Q: What does LAK on r²SCAN geometries give for a Ga atom (with a share of the trapped electrons; neighbours O at 1.89, 1.93 and 2.00 Å; nearest metal Zn at 2.45 Å; 3.59 Å from the defect) at interstitial H (charge -1; as a hydroxyl; nearest metals Ga at 2.3 Å, Ga at 2.6 Å, Ga at 2.7 Å, Zn at 3.0 Å and Ga at 3.2 Å) in amorphous Ga-Zn oxide (Ga:Zn = 5:1) (remark: such values missed their lab check; a learned potential made the glass; metals trap two of the electrons; includes a lasting rearrangement of the glass; the sign means little, as η is near 1)?
A: The quadrupole coupling C_Q of ⁷¹Ga is -28.5 MHz and the field-gradient asymmetry η is 1.

Q: What does r²SCAN+rVV10 give for the band of the scissor of GeH2 bonded to Ge (mixed with the scissor of GeH2 bonded to two Ge; one mode per cell) at the reacting site after the step Ge2H6(g) → Ge2H5* + H* (at the two atoms of one dimer (bare Si and bare Ge)) on clean (2 × 1) Si(001) surface (supercell cross-section 2.4 nm²) (remark: the product may have lower forms)?
A: The harmonic wavenumber is 831 cm-1 and the harmonic wavenumber with D in place of H is 592 cm-1.

Task: estimate the rev-vdW-DF2 result for the band of the Zr-O stretch of OH bonded to Zr (one mode per cell) at the reacting site after the step Zr-O-H* + Hf(NMe2)4 → Zr-O-Hf(NMe2)3* + HNMe2 (earlier: ZrCl4 binds at O-H and loses Cl as HCl, then H2O replaces the grafted group's Cl with OH, releasing HCl (three times)) on hydroxylated α-cristobalite SiO2(101) (single silanols, 4.9 OH/nm²) (supercell cross-section 1.6 nm²) (remark: not checked against measurements; the product may have lower forms; less sure, as it couples to atoms that were held).
Answer: infrared intensity (per cell, field normal to the surface) 0.4 km/mol

Q: What does rev-vdW-DF2 give for the band of the bend of OH bonded to Hf (one mode per cell) at the reacting site before the step O-H* + MoF6 → O-MoF5* + HF on hydroxylated monoclinic HfO2(-111), with 2.3 terminal OH and 2.3 bridging OH per nm² (1.3 nm² cell) (remark: such values missed their lab check in r2SCAN+rVV10; other bonds also changed, which the equation doesn't show)?
A: The harmonic wavenumber is 680 cm-1.

Task: estimate the rev-vdW-DF2 result for a 5-layer stack of InSe in AbbA CaaC BccB CaaC AbbA stacking (sites lettered from the bottom, anions in capitals) (remark: not checked against measurements).
Answer: lattice constant (fixed at the lone layer's) 4.035 Å, electrostatic potential step (vacuum above minus below) 0.0 mV and out-of-plane 2D polarization (positive upward) 0.000 pC/m

Task: estimate the r2SCAN meta-GGA result for Pca2₁ Hf0.5Zr0.5O2:N (3.12% anion-site substitution, 1.56% of O sites vacant for charge compensation) ((111)-oriented film at +2% biaxial strain, single Hf16Zr16O61N2 special quasirandom structure) (remark: not checked against measurements).
Answer: mean static permittivity (at fixed strain) 26.4, static permittivity normal to the film (at fixed strain) 24.3, mean optical permittivity 4.93, static permittivity along the long axis a (at fixed strain) 22.0, static permittivity along b (at fixed strain) 27.8 and static permittivity along the polar axis c (at fixed strain) 29.3

Task: estimate the G0W0@ωB97X-D3(BJ)//ωB97X-D3(BJ) result for gaseous ZnMe(SiH3) (name: methyl(silyl)zinc) (remark: not checked against measurements).
Answer: binding energy of occupied level 2 (counted from the highest, with levels of like energy grouped) 11.5 eV, binding energy of occupied level 3 (counted from the highest, with levels of like energy grouped) 12.2 eV, binding energy of occupied level 4 (counted from the highest, with levels of like energy grouped) 13.6 eV, binding energy of occupied level 5 (counted from the highest, with levels of like energy grouped) 16.6 eV, binding energy of occupied level 6 (counted from the highest, with levels of like energy grouped) 17.0 eV and binding energy of occupied level 7 (counted from the highest, with levels of like energy grouped) 17.7 eV

Task: estimate the r²SCAN on PBEsol geometries result for randomly located carbon interstitial defects (C_i) in cubic NiAl (Pm-3m) (11.8 per 100 host sites, initial site from a DFT search) (remark: the interstitials may not be on their most stable site; many interstitials left their starting site; many defects may have changed form on relaxing; a cell changed shape, which a film might not allow; not fully relaxed).
Answer: change in energy per interstitial (if begun instead on the site that a learned potential chose) 0.00 eV